First-principles data

## Mn2CoSn3 (Cmmm)
PBEsol results
mean spin polarisation of a current that phonons alone scatter: 77 %
largest spin polarisation along any direction of a current that phonons alone scatter: 88 %
size of the mean spin polarisation of a current that phonons alone scatter: 77 %
phonon-limited resistivity at 300 K along the best direction: 6.33 μΩ cm

## hcp Ni (P63/mmc)
PBEsol results
mean spin polarisation of a current that phonons alone scatter: 85 %
largest spin polarisation along any direction of a current that phonons alone scatter: 87 %
size of the mean spin polarisation of a current that phonons alone scatter: 85 %
phonon-limited resistivity at 300 K along the best direction: 2.21 μΩ cm

## YMo₂Fe₅Co₅ (P1̄)
PBEsol results
mean spin polarisation of a current that phonons alone scatter: 53 %
largest spin polarisation along any direction of a current that phonons alone scatter: 63 %
size of the mean spin polarisation of a current that phonons alone scatter: 53 %
phonon-limited resistivity at 300 K along the best direction: 65.04 μΩ cm

## Ra₄Ir₂O₉ (P3̄m1)
PBEsol results
mean spin polarisation of a current that phonons alone scatter: -32 %
largest spin polarisation along any direction of a current that phonons alone scatter: 71 %
size of the mean spin polarisation of a current that phonons alone scatter: 32 %
phonon-limited resistivity at 300 K along the best direction: 75.48 μΩ cm